We ran PBEsol ΔSCF on r2SCAN+rVV10 geometries on a P atom (bonded to 3 H, and to Ge of the surface) of intact adsorbed PH3 on p(2×2) asymmetric-dimer reconstruction of clean Ge(100) (0.78 nm⁻² coverage) (remark: not checked against measurements) and found that its P 2p3/2 chemical shift referenced to the phosphorus atom bonded to 3 H in the free PH3 molecule is -0.72 eV.